First-principles data

Within r2SCAN and HSE06, Rb₂CuV₂O₄(PO₄)₂ (space group P2₁/c) is found to have a ν of the strongest IR band of 985 cm⁻¹, a band strength A of the most intense IR absorption of 2336 km/mol, a sum of infrared (IR) band intensities of 13356 km/mol and a highest infrared-active longitudinal optical mode frequency of 1143 cm⁻¹.

Within r2SCAN meta-GGA, SrLa₂O₄ (space group Pnma) is found to have a ν of the strongest IR band of 232 cm⁻¹, a band strength A of the most intense IR absorption of 1308 km/mol, a sum of infrared (IR) band intensities of 6106 km/mol and a highest infrared-active longitudinal optical mode frequency of 568 cm⁻¹.

CsBeF3 (space group Pnma) was studied in r2SCAN meta-GGA, where its ν of the strongest IR band equals 919 cm⁻¹, its band strength A of the most intense IR absorption equals 503 km/mol, its sum of infrared (IR) band intensities equals 1610 km/mol and its highest infrared-active longitudinal optical mode frequency equals 994 cm⁻¹.

Within r2SCAN+U and PBEsol+U, Sr₄Fe₄O₁₁ (space group Cmmm) is found to have a ν of the strongest IR band of 240 cm⁻¹, a band strength A of the most intense IR absorption of 4067 km/mol, a sum of infrared (IR) band intensities of 21858 km/mol and a highest infrared-active longitudinal optical mode frequency of 701 cm⁻¹.

Within r2SCAN meta-GGA, Cu₂HgO₄ (space group I4₁/a) is found to have a ν of the strongest IR band of 656 cm⁻¹, a band strength A of the most intense IR absorption of 884 km/mol, a sum of infrared (IR) band intensities of 2281 km/mol and a highest infrared-active longitudinal optical mode frequency of 686 cm⁻¹.

SrCa₅Te₆ (space group C2/m) was studied in r2SCAN+rVV10 and r2SCAN, where its ν of the strongest IR band equals 158 cm⁻¹, its band strength A of the most intense IR absorption equals 878 km/mol, its sum of infrared (IR) band intensities equals 2985 km/mol and its highest infrared-active longitudinal optical mode frequency equals 224 cm⁻¹.

Sr7Mn4O15 (space group P21/c) was studied in r2SCAN+U and HSE06, where its ν of the strongest IR band equals 380 cm⁻¹, its band strength A of the most intense IR absorption equals 3621 km/mol, its sum of infrared (IR) band intensities equals 23058 km/mol and its highest infrared-active longitudinal optical mode frequency equals 822 cm⁻¹.

LaPtCrO₆ (space group P-31c) was studied in r2SCAN and HSE06, where its ν of the strongest IR band equals 488 cm⁻¹, its band strength A of the most intense IR absorption equals 5079 km/mol, its sum of infrared (IR) band intensities equals 9779 km/mol and its highest infrared-active longitudinal optical mode frequency equals 681 cm⁻¹.

C₄H₆NiO₆ (space group P2₁/c) was studied in r2SCAN+U+rVV10 and HSE06, where its ν of the strongest IR band equals 3114 cm⁻¹, its band strength A of the most intense IR absorption equals 4751 km/mol, its sum of infrared (IR) band intensities equals 10783 km/mol and its highest infrared-active longitudinal optical mode frequency equals 3220 cm⁻¹.

Within r2SCAN+rVV10 and r2SCAN, CdZnSe₂ (space group P3m1) is found to have a ν of the strongest IR band of 182 cm⁻¹, a band strength A of the most intense IR absorption of 298 km/mol, a sum of infrared (IR) band intensities of 650 km/mol and a highest infrared-active longitudinal optical mode frequency of 240 cm⁻¹.

Within r2SCAN+U+rVV10 and HSE06, Ca₂FeO₃Br (space group P4/nmm) is found to have a ν of the strongest IR band of 315 cm⁻¹, a band strength A of the most intense IR absorption of 1383 km/mol, a sum of infrared (IR) band intensities of 4883 km/mol and a highest infrared-active longitudinal optical mode frequency of 759 cm⁻¹.

BaZn₂O₃ (space group Immm) was studied in r2SCAN meta-GGA, where its ν of the strongest IR band equals 162 cm⁻¹, its band strength A of the most intense IR absorption equals 1310 km/mol, its sum of infrared (IR) band intensities equals 3784 km/mol and its highest infrared-active longitudinal optical mode frequency equals 607 cm⁻¹.

Sr₂ZnBiSb (space group Cmc2₁) was studied in r2SCAN+rVV10 and r2SCAN, where its ν of the strongest IR band equals 133 cm⁻¹, its band strength A of the most intense IR absorption equals 214 km/mol, its sum of infrared (IR) band intensities equals 909 km/mol and its highest infrared-active longitudinal optical mode frequency equals 174 cm⁻¹.

K₂NbCl₆ (potassium hexachloroniobate(IV)) (space group P4/mnc) was studied in PBEsol+U, where its ν of the strongest IR band equals 316 cm⁻¹, its band strength A of the most intense IR absorption equals 671 km/mol, its sum of infrared (IR) band intensities equals 1503 km/mol and its highest infrared-active longitudinal optical mode frequency equals 356 cm⁻¹.

Within r2SCAN meta-GGA, SrS₃O₉ (space group P2₁) is found to have a ν of the strongest IR band of 1265 cm⁻¹, a band strength A of the most intense IR absorption of 860 km/mol, a sum of infrared (IR) band intensities of 6813 km/mol and a highest infrared-active longitudinal optical mode frequency of 1334 cm⁻¹.

SrGeV2O8 (space group C2/c) was studied in r2SCAN meta-GGA, where its ν of the strongest IR band equals 732 cm⁻¹, its band strength A of the most intense IR absorption equals 2817 km/mol, its sum of infrared (IR) band intensities equals 10492 km/mol and its highest infrared-active longitudinal optical mode frequency equals 1021 cm⁻¹.

Cs₂KVF₆ (space group R-3m) was studied in r2SCAN+U and HSE06, where its ν of the strongest IR band equals 488 cm⁻¹, its band strength A of the most intense IR absorption equals 1023 km/mol, its sum of infrared (IR) band intensities equals 2168 km/mol and its highest infrared-active longitudinal optical mode frequency equals 554 cm⁻¹.

Li₄As₂O₇ (lithium pyroarsenate) (space group P-1) was studied in r2SCAN meta-GGA, where its ν of the strongest IR band equals 409 cm⁻¹, its band strength A of the most intense IR absorption equals 934 km/mol, its sum of infrared (IR) band intensities equals 6116 km/mol and its highest infrared-active longitudinal optical mode frequency equals 956 cm⁻¹.

Within r2SCAN+rVV10 and r2SCAN, VO(PO4) (space group P4/n) is found to have a ν of the strongest IR band of 972 cm⁻¹, a band strength A of the most intense IR absorption of 4905 km/mol, a sum of infrared (IR) band intensities of 10160 km/mol and a highest infrared-active longitudinal optical mode frequency of 1174 cm⁻¹.

Cd₂SnGeP₄ (space group I-4) was studied in r2SCAN meta-GGA, where its ν of the strongest IR band equals 320 cm⁻¹, its band strength A of the most intense IR absorption equals 875 km/mol, its sum of infrared (IR) band intensities equals 2590 km/mol and its highest infrared-active longitudinal optical mode frequency equals 377 cm⁻¹.

Within r2SCAN+U and HSE06, CaMn(CO₃)₂ (space group R-3) is found to have a ν of the strongest IR band of 1409 cm⁻¹, a band strength A of the most intense IR absorption of 6085 km/mol, a sum of infrared (IR) band intensities of 7849 km/mol and a highest infrared-active longitudinal optical mode frequency of 1568 cm⁻¹.

Mg₄MnTe₄S (space group I-4) was studied in r2SCAN+rVV10 and HSE06, where its ν of the strongest IR band equals 317 cm⁻¹, its band strength A of the most intense IR absorption equals 869 km/mol, its sum of infrared (IR) band intensities equals 2793 km/mol and its highest infrared-active longitudinal optical mode frequency equals 346 cm⁻¹.

Ag₂CdSiTe₂Se₂ (space group Fmm2) was studied in r2SCAN+rVV10 and r2SCAN, where its ν of the strongest IR band equals 365 cm⁻¹, its band strength A of the most intense IR absorption equals 402 km/mol, its sum of infrared (IR) band intensities equals 1443 km/mol and its highest infrared-active longitudinal optical mode frequency equals 390 cm⁻¹.

Within r2SCAN+rVV10 and r2SCAN, LiH₄IO₆·H₂O (space group P-1) is found to have a ν of the strongest IR band of 3139 cm⁻¹, a band strength A of the most intense IR absorption of 4275 km/mol, a sum of infrared (IR) band intensities of 17972 km/mol and a highest infrared-active longitudinal optical mode frequency of 3700 cm⁻¹.

Within r2SCAN and HSE06, SrCuP₂O₇ (space group P2₁/c) is found to have a ν of the strongest IR band of 928 cm⁻¹, a band strength A of the most intense IR absorption of 763 km/mol, a sum of infrared (IR) band intensities of 7473 km/mol and a highest infrared-active longitudinal optical mode frequency of 1213 cm⁻¹.

Within r2SCAN+rVV10 and r2SCAN, Sr₃CaSe₄ (space group P4/mmm) is found to have a ν of the strongest IR band of 153 cm⁻¹, a band strength A of the most intense IR absorption of 619 km/mol, a sum of infrared (IR) band intensities of 1773 km/mol and a highest infrared-active longitudinal optical mode frequency of 234 cm⁻¹.

Ga₄SiO₈ (space group C2/m) was studied in r2SCAN meta-GGA, where its ν of the strongest IR band equals 366 cm⁻¹, its band strength A of the most intense IR absorption equals 2044 km/mol, its sum of infrared (IR) band intensities equals 9518 km/mol and its highest infrared-active longitudinal optical mode frequency equals 949 cm⁻¹.

Within r2SCAN+rVV10 and HSE06, rock-salt manganese telluride is found to have a ν of the strongest IR band of 122 cm⁻¹, a band strength A of the most intense IR absorption of 645 km/mol, a sum of infrared (IR) band intensities of 645 km/mol and a highest infrared-active longitudinal optical mode frequency of 190 cm⁻¹.

Cu(BF₄)F (space group C2/c) was studied in r2SCAN and HSE06, where its ν of the strongest IR band equals 1080 cm⁻¹, its band strength A of the most intense IR absorption equals 786 km/mol, its sum of infrared (IR) band intensities equals 2769 km/mol and its highest infrared-active longitudinal optical mode frequency equals 1190 cm⁻¹.

wülfingite (zinc hydroxide) was studied in r2SCAN meta-GGA, where its ν of the strongest IR band equals 3308 cm⁻¹, its band strength A of the most intense IR absorption equals 1258 km/mol, its sum of infrared (IR) band intensities equals 4117 km/mol and its highest infrared-active longitudinal optical mode frequency equals 3444 cm⁻¹.

Within r2SCAN meta-GGA, BaSc₂S₄ (space group Pnma) is found to have a ν of the strongest IR band of 265 cm⁻¹, a band strength A of the most intense IR absorption of 769 km/mol, a sum of infrared (IR) band intensities of 4722 km/mol and a highest infrared-active longitudinal optical mode frequency of 379 cm⁻¹.

L21 Fe₂NbAl was studied in r2SCAN meta-GGA, where its ν of the strongest IR band equals 245 cm⁻¹, its band strength A of the most intense IR absorption equals 4076 km/mol, its sum of infrared (IR) band intensities equals 5309 km/mol and its highest infrared-active longitudinal optical mode frequency equals 383 cm⁻¹.